Computed values

compound; symmetry; functional; hyperbolic window width [eV]; interband ε2 averaged over 800–2500 nm
SrAu7In2Si2; C2/m; DFT-r2SCAN; 0.00; 39
Nb3Pd2Cu; P4/mmm; DFT-r2SCAN; 0.00; 55
YCo2Ga; R-3m; DFT-r2SCAN; 0.00; 24
Ti8C3ON4; R-3m; DFT-r2SCAN; 0.00; 28